Q: What does DD-r2SCAN give for Hf on Al's site next to Hf on Al's site in alpha-Al2O3 (R-3c) (in its lowest form at each charge) (remark: the spin is unsure; not checked against measurements)?
A: The relaxation volume (charge 0) is 23.3 Å³.

Task: estimate the HSE06 ΔSCF on r2SCAN+rVV10 geometries result for a C atom (in C3H10NOSn; bonded to 3 H and N; one of 2 alike) of the adsorbed product of the step O-SnMe(NMe2)2* + H2O → O-SnMe(NMe2)(OH)* + HNMe2 (earlier: SnMe(NMe2)3 binds at O-H and loses NMe2 as HNMe2) on hydroxylated wurtzite ZnO(0001) (5.6 bridging OH/nm²) (coverage = 0.92/nm2) (remark: its lab check passed, but had no case like this; the slab has an unscreened polarization field; the slab's own field lowers the top's lines by roughly 0.2 eV against the substrate's; the product may have lower forms).
Answer: core-level C 1s binding energy (from the vacuum level of the adsorbate-free surface, calibrated to one measured line) 288.98 eV

Q: What does transition-state theory on HSE06//r2SCAN+rVV10 with r2SCAN+rVV10's prefactor give for a single Ag adatom on bare Si(100), with buckled dimers (p(2×2)) (remark: the same calculation in r2SCAN+rVV10 missed its lab check on barriers)?
A: The rate per path of hopping in the second easiest direction (25 °C) is 110 s⁻¹, the rate per path of hopping in the second easiest direction (100 °C) is 15000 s⁻¹, the rate per path of hopping in the second easiest direction (250 °C) is 3.9e+06 s⁻¹ and the rate per path of hopping in the second easiest direction (400 °C) is 8.6e+07 s⁻¹.

Q: What does HSE give for a Ga vacancy near the interface of Al2O3 on As-terminated In0.5Ga0.5As(001) (2.4 Å into the In0.5Ga0.5As from interface 2, the lower As-terminated (001) face of In0.5Ga0.5As against Al2O3, at a site bonded to 4 As) (remark: one site in one model; the defect moves or rebonds away from this site)?
A: The net spin moment (charge state +1) is 0.00 μB and the shortest distance across the vacancy, As-As (charge state +1) is 2.41 Å.

Q: What does HSE06 on r2SCAN geometries give for Ge on Si's site at the C core of the basal 90° Shockley partial in SiC (P63mc) (4H polytype, Burgers vector 1/3⟨1-100⟩, line along ⟨11-20⟩, glide plane (0001), core structure: glide set, with the double-period reconstruction, one defect per 12.3 Å of line) (remark: the same calculation in r2SCAN missed its lab check in Si)?
A: The binding energy to the dislocation (positive if they attract, Fermi level 0.49 eV above the valence band) is 0.28 eV and the binding energy to the dislocation (positive if they attract, Fermi level 2.91 eV above the valence band) is 0.28 eV.

Task: estimate the HSE result for (CH₃)_Se in free-standing monolayer 2H-MoSe₂ (remark: the same atoms are lower as another defect; a lower bound, as the guest's own compounds aren't counted; not checked against measurements).
Answer: formation energy when neutral (Mo-rich, with C from graphite and H from H2 gas) 1.72 eV and formation energy when neutral (Se-rich, with C from graphite and H from H2 gas) 2.87 eV

Task: estimate the DD-PBE0 on HSE06 geometries result for a barium atom occupying a hafnium lattice site next to an oxygen vacancy (BaHf–VO) in monoclinic HfO₂ (charge -1, spin 1/2, on the O site with 3 Hf at a mean 2.08 Å, about C1 symmetry, nucleus: Hf with 6 O at 2.07 to 2.19 Å, with the most spin) (remark: hardly checked against measurements for such a metal; the orbital term is left out, and may be large; the isotropic part lacks core polarization).
Answer: isotropic ¹⁷⁷Hf hyperfine coupling a 237 MHz and axial ¹⁷⁷Hf hyperfine coupling b (A∥ = a + 2b) 15.5 MHz

Task: estimate the LAK on r2SCAN geometries result for a Zn atom (bonded to 4 O; 3.90 Å from the defect) (the lower in coupling of 2 such) at an O vacancy holding one H (charge -1; as H on metal; the missing O was bonded to 2 In, 1 Ga and 1 Zn; nearest metals In at 1.8 Å, Zn at 1.9 Å, Ga at 2.3 Å, In at 2.6 Å and Zn at 3.0 Å) in amorphous InGaZnO4 (remark: such values missed their lab check; a learned potential made the glass; it may ionize in a larger cell; metals trap two of the electrons, and in HSE06 such forms are almost never as stable as charge +1; the sign means little, as η is near 1).
Answer: quadrupole coupling C_Q of ⁶⁷Zn -22.6 MHz

Task: estimate the r2SCAN+rVV10 result for antipolar orthorhombic Pbca ZrO₂ with a neodymium cation fraction of 6.25% and a compensating oxygen-vacancy concentration of 1.56% of O sites (on a (001) polar-phase template at -2% epitaxial strain, in its own energetically favored orientation, one Zr₃₀Nd₂O₆₃ quasirandom configuration) (remark: not checked against measurements).
Answer: energy relative to the polar Pca21 film -35.9 meV per formula unit

Q: What does TASK give for interstitial H near the interface of Al2SiO5 on GaN(0001) (2.5 Å into the amorphous Al2SiO5 from interface 1, the Ga face, (0001), of GaN against Al2SiO5, bonded to 1 O at charge +1, bonded to 1 Al + 1 Si at charge -1) (remark: one site in one model; a metastable level in HSE06; includes a wider rearrangement of the stack; the same calculation in HSE06 missed its lab check)?
A: The transition level above valence band of GaN (0/-1) is 0.58 eV.

Task: estimate the rev-vdW-DF2 result for the reaction Ni(EtCp)2* → Ni(cyclo[C(CHCH3)CHCHCHCH])(EtCp)* + H* on Al/Ni-terminated NiAl(110) precovered with 21.9 Ni per nm² (lateral cell area: 1.64 nm²) (remark: the program warned about an electronic state).
Answer: C-H distance in the transition state (breaking bond) 1.59 Å, magnitude of the transition state's imaginary frequency (rigid slab) 695 cm-1, net Bader charge on the adsorbate in the transition state 0.04 e and zero-point correction to the forward barrier -0.19 eV

Q: What does a mean-field microkinetic model on r2SCAN+rVV10//rev-vdW-DF2 (worse than guessing on published processes) give for thermal ALD W on W(110), pulse sequence WO₂Cl₂ → 1,3-cyclohexadiene (doses: 10 Pa for 2 s then 100 Pa for 10 s, with 5 s purges, chd: 1,3-cyclohexadiene) (remark: this model missed its lab check; saturation is unsure, as dense layers rebuild the surface; no growth of W; that may be false, as this functional puts deposition too far uphill)?
A: The net W growth per cycle (100 °C) is 0.00 atoms/nm², the net W growth per cycle (200 °C) is 0.00 atoms/nm², the net W growth per cycle (300 °C) is 0.00 atoms/nm² and the net W growth per cycle (400 °C) is 0.00 atoms/nm².

Q: What does rev-vdW-DF2 give for SiH₂I₂ on NH-terminated θ-TaN(0001), a complete NH layer occupying the next N sites (molecular adsorption, coverage 1.12 nm⁻²) (remark: not checked against measurements; an idealized termination; at best metastable, as a reacted form is lower in r2SCAN+rVV10)?
A: The adsorption energy (negative if bound) is -0.44 eV.

Q: What does LAK on r2SCAN geometries give for a Ga atom (neighbours O at 1.82, 1.85, 1.85 and 1.91 Å; nearest metal Ga at 2.87 Å; 2.93 Å from the defect) at an O vacancy (charge +2; the missing O was bonded to 2 Ga; nearest metals Ga at 2.5 Å, Ga at 2.9 Å, Ga at 3.2 Å, Ga at 3.4 Å and Ga at 3.6 Å) in amorphous Ga₂O₃ (remark: such values missed their lab check; a learned potential made the glass; includes a lasting rearrangement of the glass)?
A: The quadrupole coupling C_Q of ⁷¹Ga is 26.7 MHz and the field-gradient asymmetry η is 0.76.

Q: What does LAK on r2SCAN geometries give for R3m InGaZnO₄ with 11.1% of the Ga atoms replaced by Se (1.4×10²¹ cm⁻³) (crystal with separate Ga and Zn layers, neutral dopants in a periodic supercell, undoped r2SCAN lattice parameters, Cs site symmetry, without SOC) (remark: not checked against measurements; another form is close in energy, and other methods may prefer it)?
A: The calculated mean energy of the majority-spin Se p level in the gap (above the valence band edge) is 0.81 eV, the calculated bottom of the majority-spin Se p level in the gap (above the valence band edge) is 0.77 eV, the calculated top of the majority-spin Se p level in the gap (above the valence band edge) is 0.84 eV, the filling of the majority-spin Se p level in the gap is 100 % and the share on Se of the majority-spin Se p level in the gap is 42 %.

Q: What does ωB97M-V/SMD//B3LYP-D4 give for the aqueous cleavage of the Si-N bond of Si(NHSiH3)(NH2)2-NHSiH3 (a cluster model of silicon nitride) by H2PO4⁻ (3 further explicit waters, etchant at 1 mol/L, associative path) (remark: this method missed its lab check)?
A: The electronic energy of the third transition state relative to the separated reactants (Si-N breaks) is -65.2 kJ/mol and the electronic energy of the product complex relative to the separated reactants is -106.2 kJ/mol.

Q: What does HSE06-D3(BJ)//r2SCAN+rVV10 give for the reaction BH2* → BH* + H* (decomposition of an adsorbed fragment; the group's H moves to a surface C atom that is bonded to its site) at the two atoms of one dimer (C-BH2 and bare C) on otherwise H-covered diamond(001)-2×1 (1.01 nm² cell) (remark: not checked against measurements; other bonds change too; the surface rearranged as it relaxed)?
A: The reaction energy is 0.22 eV.

Q: What does r2SCAN+rVV10 give for the etch reaction SnF4(s) + 4 C2H6(g) → Sn(C2H5)4(g) + 4 HF(g) of bulk SnF₄ crystal (I4/mmm)?
A: The overall reaction energy per atom removed is 5.62 eV.

Q: What does r²SCAN give for AlAs (F-43m) with Sn on 3.12% of the Al sites (6.8×10²⁰ cm⁻³) (periodic array of neutral dopants, at the undoped r2SCAN lattice) (remark: not checked against measurements)?
A: The mean linear lattice strain if the cell were freed is 0.231 %, the linear lattice strain per dopant density is 3.38 Å³ and the calculated change in the band gap from the dopants' lattice strain alone is 0.010 eV.

Q: What does transition-state theory on rev-vdW-DF2//r2SCAN+rVV10 give for the reaction NH3 → NH2* + H* (dissociative adsorption) on clean silver (111) surface (lateral cell area of 1.15 nm²) (remark: r2SCAN+rVV10 missed its lab check on barriers)?
A: The log10 of the rate of crossing the barrier in s⁻¹ (from the gas at 1 Torr, per free site, 100 °C) is -17.6, the log10 of the rate of crossing the barrier in s⁻¹ (from the gas at 1 Torr, per free site, 200 °C) is -13.3, the log10 of the rate of crossing the barrier in s⁻¹ (from the gas at 1 Torr, per free site, 300 °C) is -10.4, the log10 of the rate of crossing the barrier in s⁻¹ (from the gas at 1 Torr, per free site, 400 °C) is -8.3, the log10 of the rate constant of crossing the barrier in s⁻¹ (from the adsorbed state, 100 °C) is -14.1 and the log10 of the rate constant of crossing the barrier in s⁻¹ (from the adsorbed state, 200 °C) is -8.6.

Q: What does PBEsol on rescaled r2SCAN geometries give for one O atom captured by the N monovacancy in NbN (P6̄m2, no. 187) (O coordinated by 6 Nb and 2 N) (remark: not checked against measurements)?
A: The binding energy of interstitial O to the vacancy (positive if they attract, without zero-point energy) is 6.13 eV and the binding energy of interstitial O to the vacancy (positive if they attract, with zero-point energy from r2SCAN) is 6.17 eV.

Task: estimate the r²SCAN result for an In atom (bonded to 5 O; 3.64 Å from the defect) at an O vacancy (charge +2; the missing O was bonded to 3 In and 1 Ga; nearest metals In at 2.0 Å, In at 2.1 Å, Ga at 2.3 Å, In at 2.5 Å and Ga at 3.3 Å) in amorphous In-Ga oxide (In:Ga = 1:1) (remark: such values missed their lab check, which had only other elements; a learned potential made the glass).
Answer: quadrupole coupling C_Q of ¹¹⁵In -173 MHz and field-gradient asymmetry η 0.33

Task: estimate the r2SCAN+rVV10 result for a substrate-free Hf₀.₅Zr₀.₅O₂ film 6 cation layers thick, cut parallel to the (001) plane of the monoclinic P21/c crystal (Hf and Zr in alternate planes, 2×1 cell, bare, doped with 1 Ce for Hf per 53 Å² cell, dopants in the second cation layer at the face with the lower vacuum level before doping) (remark: not checked against measurements).
Answer: solution energy (taking up fluorite CeO2 and giving off monoclinic HfO2) 0.603 eV per Ce and change on doping in the vacuum-level step (face with the higher vacuum level before doping minus face with the lower vacuum level before doping) 0.00 eV

Q: What does ωB97X-D3(BJ) give for the gas-phase protolysis of dicarbonyl(cyclopentadienyl)rhodium(I) with PH₃ to Rh(PH₂)(CO)₂ + CpH?
A: The Rh-P distance (new bond in the first product) is 2.27 Å, the Rh-P Mayer bond order (new bond in the first product) is 0.99, the Hirshfeld charge on the Rh in the first product is 0.16 e, the H-C distance (new bond in the second product) is 1.11 Å and the H-C Mayer bond order (new bond in the second product) is 0.92.

Task: estimate the optB88-vdW//rev-vdW-DF2 result for the elementary step Zn(C₂H₅)₂* → Zn(C₂H₅)* + C₂H₅* on the Ir(111) surface precovered by acetylacetonate (3.1 per nm²) (1.61 nm² cell, acac: acetylacetonate) (remark: the same calculation in rev-vdW-DF2 missed its lab check on clean surfaces' barriers; the layer has a lower arrangement that the search missed; the layer rearranges into a higher form than its reference, and a lower one may exist; the search may have missed a lower arrangement of the layer; getting through the layer probably has a higher barrier; it binds differently on the clean surface; the clean surface's cell may differ in width).
Answer: energy of the transition state less that on the clean surface, both relative to the gas 1.80 eV

Q: What does DD-PBE0 on HSE06 geometries give for a fluorine atom occupying an oxygen lattice site next to a tungsten atom occupying a hafnium lattice site (FO–WHf) in HfZrO₄ (Pc, no. 7) (polar orthorhombic phase, Hf and Zr in alternate (001) planes, charge 0, spin 3/2, on the O site with 2 Hf and 1 Zr at a mean 2.11 Å, about C1 symmetry, nucleus: Zr with 7 O at 2.04 to 2.29 Å, 3.42 Å from the atom with the most spin) (remark: not checked against measurements)?
A: The quadrupole coupling eQVzz/h of ⁹¹Zr is 18.1 MHz.

Task: estimate the r²SCAN result for cleavage fracture on (101) planes in ZrO₂ (P4₂/nmc, no. 137) (tetragonal phase, both surfaces O-terminated, cleaved across a 1.17 Å interplanar gap) (remark: on a k-mesh that may miss the band edges).
Answer: calculated band gap (rigidly separated, far apart) 3.86 eV

Task: estimate the r2SCAN with HSE06 band edges result for Au on In's site in InAl7N8 (Cm) (an ordered alloy) (remark: a charge may not be stable).
Answer: highest stable charge 2 e

Task: estimate the r2SCAN on HSE06 geometries result for a boron atom occupying an aluminum lattice site next to a hafnium atom occupying an aluminum lattice site (BAl–HfAl) in AlN (charge 0, spin 1/2, about C1 symmetry, nucleus: Al with 4 N at 1.88 to 1.95 Å, 2.87 Å from the atom with the most spin).
Answer: net spin on the atom (in its Voronoi cell) 0.097 electrons

Task: estimate the PBEsol on HSE06 geometries result for a calcium atom occupying a tin lattice site (CaSn) in cassiterite (SnO₂) (charge 0, spin 1, about C2v symmetry, nucleus: Sn with 6 O at 2.00 to 2.13 Å, 2.13 Å from the atom with the most spin, mean of 2 alike) (remark: the isotropic part lacks core polarization).
Answer: isotropic ¹¹⁹Sn hyperfine coupling a 88.8 MHz and axial ¹¹⁹Sn hyperfine coupling b (A∥ = a + 2b) 1.73 MHz

Task: estimate the r2SCAN on HSE06 geometries result for the rhodium interstitial (Rhᵢ) in beta-Si₃N₄ (P6₃/m, no. 176) (charge 0, spin 1/2, about C1 symmetry, nucleus: N with 3 Si at 1.75 Å and 1 Rh at 2.38 Å, 2.38 Å from the atom with the most spin) (remark: in a test radical the isotropic part was over 25% off the all-electron value).
Answer: isotropic ¹⁴N hyperfine coupling a 6.41 MHz and axial ¹⁴N hyperfine coupling b (A∥ = a + 2b) 1.73 MHz

Q: What does r2SCAN+rVV10 give for a loss peak (mostly the O-H stretch of hydrogen-bonded OH bonded to Si) in the infrared difference spectrum (after less before, reacting groups only, field normal to the surface, 20 cm-1 line width) of the step Zn-O-H* + HfCl4 → Zn-O-HfCl3* + HCl (earlier: ZnMe2 binds at O-H and loses Me as CH4, then H2O replaces the grafted group's Me with OH, releasing CH4) on OH-terminated α-cristobalite SiO₂(101) with 4.9 single Si-OH groups per nm² (A_cell = 1.6 nm²) (remark: such values missed their lab check in r2SCAN+rVV10; the product may have lower forms)?
A: The harmonic wavenumber is 2988 cm-1.